{"compound": "C4H6BF4LiO2", "space_group": "P212121", "method": "r²SCAN+rVV10", "d_NN(H–C) [angstrom]": 1.08, "d_NN(C–O) [angstrom]": 1.22, "d_NN(B–F) [angstrom]": 1.37, "d_NN(Li–O) [angstrom]": 1.86}
{"compound": "Nd2NiMnO6", "space_group": "P21/c", "method": "HSE06", "remark": "4f moments left out", "maximum absolute site-projected moment within Mn spheres [μ_B]": 2.72, "maximum absolute site-projected moment within Ni spheres [μ_B]": 1.67}
{"compound": "SrYZn2", "space_group": "P4/mmm", "method": "r2SCAN", "hyperbolic bandwidth [eV]": 0.00, "mean ε2 over 800–2500 nm (interband only, no Drude term)": 26}
{"compound": "Y2MgGe2", "space_group": "P4/mbm", "method": "r2SCAN", "unscreened free-electron (Drude) plasma energy [eV]": 2.69, "minimum Drude plasma frequency over polarization directions [eV]": 2.35, "energy of the lowest-lying plasmon [eV]": 14.73, "solar absorptance at zero transmittance [%]": 54, "light transmittance τ_v of a 10 nm layer [%]": 22, "hyperbolic bandwidth [eV]": 0.00}
{"compound": "SrBiO2F", "space_group": "P21/m", "method": "HSE06", "calculated bandgap [eV]": 3.76}
{"compound": "Ba3Sc2O6", "space_group": "I4/mmm", "method": "r2SCAN", "average Bader volume of Ba [Å^3]": 23.9, "average Bader volume of Sc [Å^3]": 9.5, "average Bader volume of O [Å^3]": 15.6}
{"compound": "Rb3GdP2S8", "space_group": "P21", "method": "r²SCAN+rVV10", "saturation magnetic polarisation J_s [T]": 0.22}
{"compound": "NaCd2ZnF8", "space_group": "Cmmm", "method": "r2SCAN", "V_zz at the Na nucleus [×10²¹ V/m²]": 1.57, "asymmetry parameter of the electric field gradient at Na": 0.87, "Na NQCC (absolute value) [MHz]": 3.95, "highest zero-field quadrupole resonance frequency of the Na nuclei [MHz]": 2.21, "V_zz at the Cd nucleus [×10²¹ V/m²]": -6.68, "asymmetry parameter of the electric field gradient at Cd": 0.78}
{"compound": "Pd9AgZn2", "space_group": "P4/mmm", "method": "r2SCAN", "unscreened free-electron (Drude) plasma energy [eV]": 5.10, "minimum Drude plasma frequency over polarization directions [eV]": 4.99, "−ε_1/ε_2 at 633 nm": 0.58, "solar absorptance at zero transmittance [%]": 29, "light transmittance τ_v of a 10 nm layer [%]": 26, "hyperbolic bandwidth [eV]": 0.00}
{"compound": "NaCeP2Se6", "space_group": "P21/c", "method": "r²SCAN+rVV10", "saturation magnetic polarisation J_s [T]": 0.046}
{"compound": "C10H8O4", "space_group": "C2/c", "method": "r²SCAN+rVV10", "electron DOS mass m_de [m_e]": 4.4, "effective density of states at the conduction band edge at 300 K [per cm³]": 2.3e+20, "energy separation to the next conduction band [eV]": 0.14, "hole effective mass [m_e]": 4.4, "m_h* (DOS) [m_e]": 7.1, "effective density of states in the valence band at 300 K [per cm³]": 4.8e+20}
{"compound": "Cs2Cd2Se2S", "space_group": "C2/m", "method": "r²SCAN+rVV10", "average Bader volume of Cs [Å^3]": 38.7, "average Bader volume of Cd [Å^3]": 21.2, "average Bader volume of Se [Å^3]": 38.6, "average Bader volume of S [Å^3]": 32.2}
{"compound": "Mg2Ag3", "space_group": "I4/mmm", "method": "r2SCAN", "hyperbolic bandwidth [eV]": 0.00, "mean ε2 over 800–2500 nm (interband only, no Drude term)": 22}
{"compound": "Na4TlF5", "space_group": "C2/m", "method": "HSE06", "calculated bandgap [eV]": 3.98}
{"compound": "CsTlSe", "space_group": "P4/nmm", "method": "r²SCAN+rVV10", "volume per atom [A^3/atom]": 37.5}
{"compound": "Ba2CuAl", "space_group": "Amm2", "method": "r2SCAN", "electronic density of states at the Fermi level N(E_F) [per eV per atom]": 0.69}
{"compound": "Nb4Pd4Pt3", "space_group": "C2/m", "method": "r2SCAN", "interband imaginary permittivity ε″ at 3 eV": 22, "interband imaginary permittivity ε″ at 5 eV": 11}
{"compound": "CaTaIr2Al", "space_group": "I-4m2", "method": "r2SCAN", "interband imaginary permittivity ε″ at 3 eV": 13, "interband imaginary permittivity ε″ at 5 eV": 9.1}
{"compound": "Mn2PtSe6", "space_group": "C2/m", "method": "r²SCAN+rVV10", "E_hull [meV/atom]": 21, "cohesive energy (E_coh) [eV per atom]": 3.83, "density ρ [g/cc]": 6.51, "spin-orbit-corrected formation energy per atom [eV per atom]": -0.580}
{"compound": "LiSrSmS3", "space_group": "C2/m", "method": "r2SCAN", "m_h* at 16° from [101] [m_e]": 0.70, "m_h* at 23° from [10−1] [m_e]": 2.4, "b-axis hole mass m_h,b [m_e]": 4.8}
{"compound": "MgPd3Au2", "space_group": "Cmmm", "method": "r2SCAN", "volume per atom [A^3/atom]": 16.0}
{"compound": "C12H8MnN10", "space_group": "P-1", "method": "r²SCAN+rVV10 shifted to the HSE06 gap", "direct absorption onset at α = 1 μm⁻¹ [eV]": 3.55, "calculated energy difference ΔE (absorption onset minus band gap) [eV]": 0.49, "direct absorption onset at α = 10 μm⁻¹ [eV]": 5.55, "direct absorption coefficient at 589 nm [per μm]": 0.00, "ideal solar cell efficiency for a 0.5 μm thick absorber with direct absorption only [%]": 1.1}
{"compound": "CsIn2CrCl6", "space_group": "Pmn21", "method": "r²SCAN+U+rVV10", "calculated bandgap [eV]": 1.26}
{"compound": "BiIrS2", "space_group": "R-3m", "method": "r2SCAN", "elastic shear modulus [GPa]": 26.3, "Young's modulus [GPa]": 72.2, "transverse contraction ratio": 0.38, "density ρ [g/cc]": 8.71, "bulk modulus [GPa]": 96.8, "Ranganathan–Ostoja-Starzewski anisotropy index": 5.5}
{"compound": "SmCo2Ge2", "space_group": "I4/mmm", "method": "r2SCAN", "volume per atom [A^3/atom]": 16.3}
{"compound": "MgNi6As4", "space_group": "P-6m2", "method": "r2SCAN", "CIELAB lightness": 73, "a* (CIELAB colour)": 3, "color parameter b*": 2, "CIELAB chroma C*": 4}
{"compound": "Rb2SnI2Cl2", "space_group": "I4/mmm", "method": "r²SCAN+rVV10", "Cl NQCC (absolute value) [MHz]": 18.6, "highest zero-field quadrupole resonance frequency of the Cl nuclei [MHz]": 9.41}
{"compound": "Rb3NaAg2H6", "space_group": "P-3m1", "method": "r2SCAN", "occupation n_4p per Rb atom": 6.0, "Rb 4p-band center vs. VBM (occupied states) [eV]": -10.84, "occupation n_4d per Ag atom": 9.9, "Ag 4d-band center vs. VBM (occupied states) [eV]": -3.26, "occupation n_1s per H atom": 1.5, "H 1s-band center vs. VBM (occupied states) [eV]": -1.98}
{"compound": "La2HfRh4Ge3", "space_group": "P-4m2", "method": "r2SCAN", "heat of formation [eV per atom]": -0.96}
{"compound": "Bi3SbTe6", "space_group": "R-3m", "method": "r²SCAN+rVV10 shifted to the HSE06 gap", "n_o(589 nm)": 6.29, "index of refraction for c-polarized light (589 nm)": 7.68}
{"compound": "Ir2CoGa", "space_group": "P4/mmm", "method": "r2SCAN", "mean Bader effective charge Q_B of Ir [e]": -0.75, "mean Bader effective charge Q_B of Co [e]": 0.61, "mean Bader effective charge Q_B of Ga [e]": 0.88}
{"compound": "Sr2PdPt", "space_group": "P21/m", "method": "r2SCAN", "elastic shear modulus [GPa]": 23.3, "Young's modulus [GPa]": 60.2, "transverse contraction ratio": 0.30, "density ρ [g/cc]": 7.42, "bulk modulus [GPa]": 48.8, "Ranganathan–Ostoja-Starzewski anisotropy index": 0.24}